bare Ni(111) surface, ordered monolayer of the alkyne C10H18 (R-C≡CH → RCC* + ½ H2, R = octyl), packing density 3.85 molecules/nm², 1 per supercell by rev-vdW-DF2 (remark: not checked against measurements; uncertain by about 0.2 μB) → adsorption-induced change in the spin magnetic moment of the ferromagnetic slab -1.3 μB per molecule